Calculated properties

vanadium on Mo's site beside an adatom of H in free-standing monolayer 2H-MoS2 by r2SCAN+rVV10 (remark: not checked against measurements) -> binding energy E_b (> 0 is attractive) for neutral pair from neutral constituents 1.52 eV
Cr_W–H_ad defect pair in a free-standing trigonal-prismatic (2H) WSe2 monolayer by r2SCAN+rVV10 (remark: the same atoms are lower as another defect; not checked against measurements) -> binding energy E_b (> 0 is attractive) for neutral pair from neutral constituents 1.00 eV
Al (Fm-3m), Al divacancy by r2SCAN (remark: not checked against measurements) -> binding energy E_b (> 0 is attractive) for 2 × Al vacancy 0.01 eV
PdSi (Pnma), Si_Pd-V_Pd pair by PBEsol (remark: not checked against measurements) -> binding energy E_b (> 0 is attractive) for Pd vacancy and Si on Pd's site 0.19 eV